Na2NiH4 in I4/mmm, Pd substituting for Ni, 1 in 9 by DFT-PBEsol -> energy of substitution -0.36 eV
(100) Ti3Pd7 surface in C2/m, 13.7 Å thick by MEAM (force field) -> γ_surf 2.56 J/m2
TlCuF3 in I4/mcm, neutral V_F defect (2-fold site), 30 atoms per supercell, pure elements as reference by DFT-PBEsol -> E_form 2.78 eV
Ga6Al9As2P10Sb3 in C2, middle pair by DFT (LDA) (remark: doubtful: it includes the strain energy of another functional's geometry) -> binding energy E_b of the defect pair (negative for attraction) 0.029 eV
VPd3Cu2, slab model of the (101) surface, ~13 Å thick ({301} of the parent tetragonal lattice), outermost Cu replaced by Au by DFT-HSE06 -> DOS within ~0.2 eV of E_F 0.452 states/eV per atom
(10-10) CaMgPt2Al2 surface in P-3m1, 15.2 Å thick by DFT-PBEsol -> γ_surf 1.73 J/m2
antifluorite Mg2Ge in Fm-3m, Rh substituting for Mg, 6.25% Rh by PBE0 (remark: doubtful) -> total magnetization of the cell 0.250 μB, largest atomic spin magnetic moment 0.154 μB
ZrNbGa in P4/nmm, (100) surface, 3.8 Å film by DFT-PBEsol -> workfunction 3.92 eV
MoAl12 in Im-3, Ti substituting for Al, 8.33% Ti by BEEF-vdW -> DOS within ~0.4 eV of E_F 0.515 states/eV per atom
WRuNi2 in I4/mmm by DFT-r2SCAN -> DOS within ~0.2 eV of E_F 1.053 states/eV per atom, Fermi velocity averaged over the Fermi surface 2.518 10⁵ m/s
CaAuF4 in I4/mcm, neutral F vacancy, 24-atom cell by DFT-r2SCAN -> mean outward displacement of first-shell atoms from the defect site -0.136 angstrom, largest displacement magnitude among host-lattice atoms 0.619 angstrom
SrLaRu2Ge2 in P4mm, neutral V_Sr defect, 24-atom host supercell by DFT-HSE06 -> DOS within ~0.4 eV of E_F 0.399 states/eV per atom
NbIr3 in Pm-3m, Mo_Ir defect, substitution level 1/24 by r2SCAN+SOC -> DOS within ~0.4 eV of E_F 0.452 states/eV per atom
Pd4Si in Fdd2, Sn_Si defect, substitution level 1/6 by DFT-r2SCAN -> DOS within ~0.4 eV of E_F 0.442 states/eV per atom
NbCoP in P31m, neutral Nb vacancy, 27-atom cell by DFT-HSE06 -> DOS within ~0.4 eV of E_F 0.440 states/eV per atom
(11-20) Mn3Fe2Co2 surface in R-3m, 6.1 Å thick by DFT-PBEsol (remark: doubtful) -> γ_surf 3.12 J/m2
Pt3Si in C2/m by r2SCAN+SOC -> DOS within ~0.2 eV of E_F 0.177 states/eV per atom
Sn4SeTe3 in Cmmm by DFT-r2SCAN -> cell length a 8.883 angstrom, b-axis lattice constant 12.57 angstrom, cell parameter along the c axis 4.444 angstrom
BaLa3 in P4/mmm by DFT-r2SCAN -> cell length a 3.822 angstrom, cell parameter along the c axis 11.44 angstrom, mass density 5.507 g/cc, average nearest-neighbor distance ⟨d_NN⟩ 3.692 angstrom, minimum nearest-neighbour distance 3.648 angstrom
SnGe3SeTe3 in Cm, Bi substituting for Ge (site 3 of 3), 1 in 18 by vdW-DF2 (remark: doubtful: it includes the strain energy of another functional's geometry) -> energy of substitution 0.47 eV
ordered Hf0.5Zr0.5N in Pmmn by DFT-PBEsol -> θ_D from elastic constants 573.5 K
cubic perovskite SrSiO3, Mo_Sr defect, substitution level 1/7 by DFT-PBEsol -> total magnetization of the cell 4 μB, largest atomic spin magnetic moment 3.098 μB
ScPtNiGa in P6_3mc by HSEsol -> calculated VBM–CBM gap 0.00 eV
ordered In0.375Ga0.625N in Pm, neutral V_Ga defect (site 4 of 5), 32-atom host supercell by vdW-DF2 (remark: doubtful: the moment doesn't fit the electron count, so bands are partly filled on this k-mesh) -> total magnetization of the cell 2.76 μB, largest atomic spin magnetic moment 0.472 μB